Calculated properties

wurtzite AlN [P63mc], interstitial Ni, neutral, 1e20 defects/cm³, averaged over directions; PBEsol (partly with r2SCAN force constants) + T-matrix and Boltzmann transport (remark: the same calculation in r2SCAN missed its lab check); κ_lat at 300 K with defect-induced IFC changes alone (defect mass set to zero): 197 W/m·K
zinc-blende InP [F-43m], Ag on In's site, charge -2, no free-carrier scattering, 1e20 defects/cm³; HSE06 (partly with r2SCAN force constants) + T-matrix and Boltzmann transport (remark: the same calculation in r2SCAN missed its lab check on dopants that give free carriers; the change in the bonds probably reaches beyond the atoms calculated); κ_lat at 300 K with the defects modeled as pure mass disorder: 70.6 W/m·K